{"formula": "half-Heusler LiMgP", "sg": "F-43m", "case": "-0.5% uniaxial strain along [110]", "xc": "PBEsol", "volume per atom [Å^3/atom]": 17.7}